Calculated properties

With r2SCAN, we obtain for Ba2ReO5 (space group #62) a magnetization M of 0.00 Bohr magnetons per atom.